Computed values

WC-type MoN (P-6m2), (11-20) surface, 7.2 Å film by DFT-PBEsol → density of states N(E) averaged over approximately EF ± 0.2 eV 0.674 states/eV per atom
BST50 (R3m), Fe replacing Ti (site 2 of 2), 1 in every 8 substituted by DFT-PBEsol → length of lattice vector a 5.552 Å, lattice parameter c 13.61 Å, mean dopant-site bond length (CN = 6) 1.949 Å, lattice volume change on a per-atom basis -1.131 %